Calculated properties

At the r2SCAN+rVV10 level, IrIn15Sb16 (I-4m2, #119) shows a magnetic moment per atom of 0.00 μB/atom.

According to DFT (r2SCAN), Zr2Co2Ga3Al7 (I4mm, #107) has a magnetic moment per atom of 0.00 μB/atom.